r2SCAN meta-GGA run on diffusion of the Si vacancy along the (111) twin boundary in MnP-type NiSi (remark: not checked against measurements) finished: segregation energy referenced to the identical defect in bulk NiSi (negative values favor segregation) = -0.20 eV
r2SCAN meta-GGA run on amorphous InGaZnO4, O atom (bonded to 1 In, 1 Ga and 2 Zn; 2.92 Å from the defect) at interstitial H (charge -1; as a hydroxyl; nearest metals Zn at 2.4 Å, Zn at 2.4 Å, Zn at 2.5 Å, In at 2.7 Å and Ga at 2.8 Å) (remark: such values missed their lab check; a learned potential made the glass; metals trap two of the electrons, and in HSE06 such forms are almost never as stable as charge +1; includes a lasting rearrangement of the glass) finished: ¹⁷O NMR quadrupolar coupling parameter C_Q = 3.96 MHz, electric field gradient asymmetry parameter = 0.71
r2SCAN+rVV10//rev-vdW-DF2 run on *MoI₄ → *MoI₃ + *I on Mo₃Si(110) (Si-terminated) (remark: the same calculation in rev-vdW-DF2 missed its lab check; it probably has a faster way to split) finished: barrier height from the adsorbed reactant to the transition state = 0.30 eV, apparent activation energy relative to the gas-phase reactant = -3.51 eV
transition-state theory on rev-vdW-DF2//r2SCAN+rVV10 run on a-Ta₂O₅ with an OH site density of 4.7 sites/nm², HfCl4 adsorbed on a full inhibitor layer of butanethiol (bound by BuSH + OH* → C4H9S* + H2O; 3.1 per nm²), supercell area of 1.27 nm² (remark: not checked against measurements; one patch of a glass that a learned potential made; the slab has a lower form; with estimated vibrations) finished: Arrhenius E_des for intact molecular desorption at 250 °C = 1.16 eV, log10 of the molecular desorption rate constant in s⁻¹ at 150 °C = 3.7, log10 of the molecular desorption rate constant in s⁻¹ at 250 °C = 6.3, log10 of the molecular desorption rate constant in s⁻¹ at 350 °C = 8.1
r2SCAN+rVV10 run on Bi_Cl in free-standing monolayer BiOCl (remark: a further charge may be stable) finished: favoured charge state q for E_F in the middle of the gap = 1 e
r2SCAN+rVV10 run on ZnEt2 adsorbed on amorphous Al2O3 with 7.2 F per nm², molecularly adsorbed at 0.45 per nm² (remark: one small patch, and a learned potential made the glass; the surface is metastable, as it has a lower form; at best metastable, as a reacted form is lower in r2SCAN+rVV10; a bond of the surface opens) finished: adsorbate charge state from Bader charge analysis (net charge, electron gain negative) = 0.07 e, adsorption-induced change in vacuum level, ΔE_vac = -0.29 eV
r2SCAN with a full core hole run on amorphous phase of In-Ga-Zn-O with 1:1:2 cation stoichiometry, O atom (of a hydroxyl; neighbours Zn at 2.14 Å (which has 5 O), In at 2.18 Å (6 O), In at 2.37 Å (6 O); H at 0.967 Å; 0.97 Å from the defect) at interstitial H (charge +1; as a hydroxyl; nearest metals Zn at 2.5 Å, Zn at 2.6 Å, In at 2.7 Å, In at 2.8 Å and Ga at 2.9 Å), broadened by 1 eV, energy scale aligned to the experimental peak of ZnO (remark: not checked against measurements; a learned potential made the glass; includes a lasting rearrangement of the glass) finished: maximum cross-section σ_max of the 1st of 3 O K-edge absorption peaks = 1.30 Mb, σ_abs at O K-edge peak 2 of 3 = 0.89 Mb, absolute height of the 3rd of 3 oxygen K-edge absorption peaks = 0.46 Mb
r2SCAN+rVV10 run on amorphous SiO₂ (low density), one Kr atom, transition state with closest guest–host pair Kr···O at 3.01 Å, in one cell's bottleneck, bounded by a ring of 10 Si plus 10 O and centred 2.87 Å from the nearest atom of the glass without the guest (remark: the glass is a bond-switching model) finished: net Bader charge of the krypton atom = 0.01 e, largest atomic displacement u_max (glass atoms only) = 0.15 Å, strain energy stored in the glass = 0.06 eV
r2SCAN+rVV10 run on adsorbate-free Mo(110), C atom (bonded to 2 H, C and Al, and to Mo of the surface; one of 3 alike) of intact adsorbed AlEt3, adsorption density 0.89 nm⁻² (remark: at best metastable, as a reacted form is lower) finished: minimum C–H bond length = 1.10 Å, maximum bond distance r_max(C–H) = 1.14 Å, C–C bond length = 1.53 Å, bonded C–Al distance = 2.02 Å, adsorbate–surface C–Mo bond length = 2.61 Å, height above the topmost non-hydrogen atom of the adsorbate-free surface = 2.7 Å
PBEsol ΔSCF on r2SCAN+rVV10 geometries run on pristine RuAl (110) facet, N atom (bonded to 2 C and Ti; N-C 1.45 Å, N-Ti 1.99 Å) of intact adsorbed Ti(NMe2)4, adsorption density 1.00 nm⁻² (remark: not checked against measurements; the hole is probably overscreened in this small cell; a charge-transfer final state, so the main line may lie higher) finished: N 1s core-level shift (CLS) from N bonded to 2 C and one Ti in an isolated TDMAT molecule, referred to the vacuum level by adding the adsorbate-free slab's work function = -0.35 eV
ωB97X-D3(BJ) run on gaseous Ru(OAc)2⁺, quartet, cation of: bis(acetato)ruthenium finished: charge on the Ru atom from Hirshfeld population analysis (HPA) = 0.90 e, Hirshfeld charge on each acetato ligand = 0.05 e, Hirshfeld spin population ρ_spin(Ru) = 2.65, Hirshfeld spin population on each acetato ligand = 0.18
r2SCAN+rVV10 run on (Zn, Nb)-codoped w-GaN with Zn on 33.3% and Nb on 16.7% of cation sites, stress-free, Ga₂₄Zn₁₆Nb₈N₄₈ SQS supercell, one configuration, monodomain (remark: not checked against measurements) finished: C11 = 279 GPa, C12 = 131 GPa, C13 = 105 GPa, C33 = 252 GPa, C44 = 67 GPa
transition-state theory on r2SCAN+rVV10 run on clean tungsten (110) surface, reaction [C4H10O3P]* + Mo(PhEt)2 → [C4H10O3P]Mo(PhEt)* + PhEt (Mo(PhEt)2 = bis(ethylbenzene)molybdenum) at a full inhibitor layer of butylphosphonic acid (bound by BuPO3H2 → PC4H10O3* + ½ H2; 5.4 per nm²), less one molecule per cell,, lateral cell area 1.48 nm², under 10 Pa of gas (remark: not checked against measurements; from a constrained structure, not a true saddle; the reference layer relaxed to a lower form; with estimated vibrations) finished: log10 of the pre-exponential factor for the reaction from the adsorbed state in s⁻¹ at 250 °C = 11.6, log10 of the surface reaction rate constant relative to the adsorbed state, k in s⁻¹, T = 250 °C = -18.0
B2GP-PLYP-D3(BJ)//ωB97X-D3(BJ) run on reaction SiH₂(NiPr₂)(g) → SiH(NiPr₂)(g) + H(g) (remark: not checked against measurements) finished: bond dissociation energy at 0 K = 2.11 eV
ωB97M-V//ωB97X-D3(BJ) run on gas-phase dissociation MoMeCl2⁺ → MoMeCl + Cl⁺ (remark: not checked against measurements) finished: D(0 K) = 8.60 eV
transition-state theory on rev-vdW-DF2//r2SCAN+rVV10 run on clean ruthenium (0001) surface, reaction HfCp(OMe)3 → C8H13HfO3* + H* (by C-H scission; HfCp(OMe)3 = (cyclopentadienyl)trimethoxohafnium) at a full inhibitor layer of (dimethylamino)trimethylsilane (bound by SiMe3(NMe2) → SiC5H14N* + ½ H2; 1.9 per nm²), lateral cell area 1.57 nm², under 10 Pa of gas (remark: not checked against measurements; the inhibitors move aside, over an unknown barrier; with estimated vibrations) finished: Arrhenius activation energy of the reaction from the adsorbed state at 250 °C = 0.79 eV, log10 of the surface reaction rate constant relative to the adsorbed state, k in s⁻¹, T = 250 °C = 0.7, log10(k_−1/s⁻¹) for the reverse step at 250 °C = 5.3, log10 of the reactive sticking coefficient at 250 °C = -16.7
r2SCAN meta-GGA run on polar orthorhombic (Pca21) ZrO₂ with Gd on 12.5% of the cation sites and Ta on 12.5% of the cation sites, zero stress, single Zr₂₄Gd₄Ta₄O₆₄ SQS, homogeneous polarization switching via the tetragonal phase (remark: the same calculation in r2SCAN+rVV10 missed its lab check; real films switch at far lower fields) finished: theoretical intrinsic coercivity from the steepest slope of the polarization-reversal path, forward = 5.7 MV/cm, intrinsic E_c from the steepest slope of the path (backward) = 7.5 MV/cm
HSE06 on r2SCAN geometries run on amorphous phase of In-Ga-Zn-O with 2:1:3 cation stoichiometry, O atom (bonded to 3 In and 2 Zn; 2.66 Å from the defect) at interstitial H (charge -1; as H on metal; nearest metals In at 1.8 Å, In at 2.5 Å, In at 2.9 Å, In at 3.2 Å and Zn at 3.3 Å) (remark: such values missed their lab check; a learned potential made the glass; usually not the lowest form at this charge) finished: ¹⁷O NMR quadrupolar coupling parameter C_Q = 1.42 MHz
ωB97M-V/SMD//B3LYP-D4 run on aqueous-phase oxidation of SiH₂(SiH₃)-SiH₃ (a model cluster for silicon) by HO₂⁻ at the Si-Si bond, 3 additional explicit water molecules, 1 M etchant, stepwise oxidation (remark: this method missed its lab check) finished: electronic complexation energy (reactant complex minus separated reactants) = -29.2 kJ/mol, ΔE_elec of TS1 (Si-O formation) vs. separated reactants = -26.8 kJ/mol, electronic energy of the intermediate relative to the separated reactants (with the bond whole) = -39.6 kJ/mol, electronic energy of the second transition state relative to the separated reactants (Si-O forms, Si-Si breaks and O-O breaks) = -3.6 kJ/mol, electronic energy of the post-reaction complex with respect to the separated reactants = -549.1 kJ/mol
RPBE//rev-vdW-DF2 run on B adlayer on the Rh(211) surface, A = 1.07 nm² (remark: the surface itself rearranges; lies above a mixture of thinner and denser layers in rev-vdW-DF2) finished: ΔE_f per adsorbate at 5.6 nm^-2 vs. BH₃(g) and H₂(g), mean = -1.65 eV, ΔE_f per adsorbate at 11.2 nm^-2 vs. BH₃(g) and H₂(g), mean = -1.52 eV
r2SCAN meta-GGA run on C (space group Fd-3m), Al on C's site next to O on C's site, in its lowest form at each charge finished: lowest principal elastic dipole moment at charge -1 and E_F = E_v (positive sign: defect expands the lattice) = 10.0 eV, middle eigenvalue of the elastic dipole tensor, charge state -1, E_F at the valence band maximum (positive for lattice expansion) = 28.1 eV, most positive principal value of the elastic dipole tensor for charge state -1, Fermi level pinned at the VBM (positive for an expansive defect) = 59.4 eV
B2GP-PLYP-D3(BJ)//ωB97X-D3(BJ) run on gaseous Ta(NEt2)2⁻, triplet, anion of: bis(diethylamido)tantalum (remark: the singlet is spin-contaminated, so the true gap is probably about twice this; a ground state's spin is unsure; spin-contaminated) finished: E_el(S = 0) − E_el(S = 1) = 0.06 eV
PBEsol + Boltzmann transport run on Si-term. C40-VSi₂(101̄0), clean flat surface, cut with its top layer 0.64 Å above the next (Si) layer, termination variant 1, primitive surface cell (remark: the same calculation in r2SCAN missed its lab check on pure metals) finished: non-specularity 1 − p of electron scattering (0 if specular) = 0.323, one surface's contribution to (ρ − ρ_0)d in a thick film, averaged over all current directions = 8.73 μΩ cm nm, (ρ − ρ_bulk)·d per surface of a thick film, current parallel to [12̄10] = 10.02 μΩ cm nm, (ρ − ρ_bulk)·d per surface of a thick film, current parallel to [0001] = 7.45 μΩ cm nm, complement of the specularity parameter, 1 - p, before structural relaxation (0 for specular scattering) = 0.286, dρ/d(1/t) per surface in the thick-film limit for specularity parameter p = 0 = 27.08 μΩ cm nm
r2SCAN+rVV10 run on H₂ adsorbate on TiN(111) with a mixed O/O-H termination (2:1) that completely fills the next-layer N sites, molecularly adsorbed at 1.08 per nm² (remark: an idealized termination) finished: adsorption-induced deformation energy of the surface = 0.00 eV, adsorbate distortion energy = 0.00 eV, adsorbate-surface interaction energy relative to the deformed fragments = -0.08 eV, nonlocal dispersion contribution to the adsorption energy = -0.04 eV, change in zero-point vibrational energy on adsorption = 0.06 eV, maximum adsorbate vibrational wavenumber (harmonic approximation) = 4347 1/cm
HSE06 hybrid DFT run on wurtzite GaN (space group P63mc), Li on Ga's site, charge 0, spin 1, about Cs symmetry, nucleus: Ga with 4 N at 1.92 to 1.94 Å, 1.94 Å from the atom with the most spin, mean of 3 alike finished: ⁶⁹Ga quadrupole coupling constant = 13.3 MHz, asymmetry parameter η = 0.44, net unpaired spin inside the atomic Voronoi polyhedron = -0.005 electrons, integrated s spin density inside the atomic PAW sphere = -0.006 electrons, p-orbital spin population in the atom's PAW sphere = -0.010 electrons, integrated d spin density inside the atomic PAW sphere = 0.010 electrons
transition-state theory on r2SCAN+rVV10 run on amorphous HfO₂ surface bearing 6.7 OH groups per nm², reaction O-Hf(NMe2)3* + H2O → O-Hf(NMe2)2(OH)* + HNMe2 (co-reactant's ligand exchange; following O-H* + Hf(NMe2)4 → O-Hf(NMe2)3* + HNMe2; the grafted Hf is bonded to one O and one OH of the surface), surface supercell of 1.19 nm² (remark: this method missed its lab check on barriers; a barrierless path may exist; one patch of a glass that a learned potential made; the barrier may be largely the molecule's release from another site) finished: lg(k/s⁻¹), adsorbed state → TS, at 100 °C = 10.7, lg(k/s⁻¹), adsorbed state → TS, at 200 °C = 11.1, lg(k/s⁻¹), adsorbed state → TS, at 300 °C = 11.4, lg(k/s⁻¹), adsorbed state → TS, at 400 °C = 11.5
ωB97M-V//PBE0-D3(BJ) run on gas-phase reaction B(NEt2)3 + H2S → B(NEt2)2(SH) + HNEt2 (remark: not checked against measurements) finished: heat of reaction at 298 K (ΔH, negative if exothermic) = 22.9 kJ/mol, reaction free energy at 298 K and 1 bar = 9 kJ/mol, reaction free energy at 500 K and 1 bar = -3 kJ/mol, reaction free energy at 700 K and 1 bar = -15 kJ/mol
LAK with a full core hole on r2SCAN geometries run on amorphous phase of In-Ga-Zn-O with 1:3:6 cation stoichiometry, O atom (neighbours Zn at 2.01 Å (which has 4 O), Zn at 2.08 Å (5 O), Zn at 2.11 Å (4 O), In at 2.23 Å (6 O)), defect-free quenched configuration #2, spectral broadening 1 eV, measured ZnO peak used as the energy calibration standard (remark: not checked against measurements; a learned potential made the glass) finished: maximum cross-section σ_max of the 1st of 2 O K-edge absorption peaks = 1.09 Mb, σ_abs at O K-edge peak 2 of 2 = 0.76 Mb
r2SCAN+rVV10 run on one Sn atom on a free-standing octahedral (1T) SnS₂ monolayer missing one S atom from its upper face, transition state for permeation through the layer finished: signed height from the midplane of the layer, positive above = 0.21 Å, net Bader charge of Sn = 0.66 e, Hirshfeld moment on Sn = 0.00 Bohr magnetons, total spin moment of the cell = 0 Bohr magnetons, nearest-neighbor Sn–S distance = 2.51 Å, nearest-neighbour Sn-Sn distance = 2.68 Å
PBE0-D3(BJ)//ωB97X-D3(BJ) run on gas-phase ligand-exchange reaction TaF₅ + SiH₂I₂ → TaF₄I + SiH₂FI (remark: not checked against measurements) finished: activation enthalpy at 298 K relative to the separated reactants on the singlet surface = 43.4 kJ/mol
GGA-PBEsol run on Hg2 Sr1 (space group No. 74), r2SCAN-optimized geometry with lattice parameters a < b < c finished: ballistic conductance per unit area across the (111) plane = 0.455 ×10¹⁵ S/m²
r2SCAN meta-GGA run on O1 Zn1, Co_Zn center, most stable configuration of each charge state (remark: not checked against measurements) finished: lowest principal elastic dipole moment at charge +1 and E_F = E_v (positive sign: defect expands the lattice) = 0.5 eV, middle eigenvalue of the elastic dipole tensor, charge state +1, E_F at the valence band maximum (positive for lattice expansion) = 1.1 eV, most positive principal value of the elastic dipole tensor for charge state +1, Fermi level pinned at the VBM (positive for an expansive defect) = 1.9 eV